B2AlP2As in P3m1, #156 (uniaxial [0001] strain of +1.2%) was studied in GW (G₀W₀@PBE), where its theoretical energy gap equals 1.20 eV.